SCAN+rVV10 gives BaSr3Pd (Pm-3m) a ΔE_f of -0.3 eV/atom.
rev-vdW-DF2 predicts that K1 Li1 Se1 (P4/nmm) has a ΔE_f of -1.3 eV/atom.
r2SCAN meta-GGA predicts that Al3 As8 Ga5 (P3m1) has a ΔE_f of -0.5 eV/atom.
r2SCAN meta-GGA predicts that Ru2 Si1 V1 (P4/mmm) has a ΔE_f of -0.5 eV/atom.
r2SCAN meta-GGA gives Cu1 Ru3 V2 (P4/mmm) a ΔE_f of -0.2 eV/atom.
PET-OMat-S (machine-learned potential) predicts that Hf5 Sn2 Ti1 (I4/mmm) has a ΔE_f of -0.2 eV/atom.
SevenNet-0 (machine-learned potential) gives O2 Rb2 Zn1 (I4/mmm) a ΔE_f of -1.3 eV/atom.
HSE06 hybrid DFT gives Cu1 Mo3 Ti4 (Pmmm) (remark: doubtful: it includes the strain energy of another functional's geometry) a ΔE_f of 0.0 eV/atom.
PET-OMat-S+D3(BJ) (machine-learned potential) predicts that Br6 Hg1 In1 K1 (P312) has a ΔE_f of -1.2 eV/atom.
DFT (PBEsol) gives Ge1 In2 Se4 Sn1 (P2/m) a ΔE_f of -0.4 eV/atom.
WC gives As1 K2 Na1 (F4̄3m) a ΔE_f of -0.3 eV/atom.
MACE-MPA-0 (machine-learned potential) gives As2 Ca4 Mg1 P2 Zn1 (Cm) a ΔE_f of -1.0 eV/atom.
r²SCAN+rVV10 gives Cs1 K1 Te1 (P4₂/mmc) (remark: doubtful: it includes the strain energy of another functional's geometry) a ΔE_f of -1.2 eV/atom.
rSCAN gives Al1 Sb1 Te1 Zn1 (R3m) (remark: doubtful: it includes the strain energy of another functional's geometry) a ΔE_f of -0.4 eV/atom.
MS-B86bl gives CuGaSn (F-43m) a ΔE_f of -0.1 eV/atom.
DFT (PBEsol) predicts that Cd1 Mg3 S3 Se1 (Cm) has a ΔE_f of -1.2 eV/atom.